First-principles data

The (010) face of Ba3 F3 N1 [P2₁/m] (8.0-Å-thick slab) was studied in LDA, where its ionization energy equals 1.55 eV.
Within r²SCAN, the (112̄0) face of Ba1 Ga1 H1 Sn1 [P3m1] (4.5-Å-thick slab) is found to have an ionization energy of 3.78 eV.